{"formula": "LiScNi2O4", "sg": "No. 129", "xc": "PBE+U", "heat of formation [eV/atom]": -1.91}